DFT results

Formula	Space group	Theory	Remark	Alloy formation enthalpy from the R3m parent compounds SiGe9 and PbGe9 [meV/atom]
PbSiGe18	Pm, No. 6	r2SCAN meta-GGA	doubtful: it includes the strain energy of another functional's geometry	0.108